r2SCAN meta-GGA gives Ag at the interface of a Σ7 (0001) twist bicrystal of hcp Ru (solute coverage 0.75 atoms/nm²) (remark: this method missed its lab check) a segregation energy from its most stable site in bulk Ru (negative if bound) (most stable site) of -0.76 eV.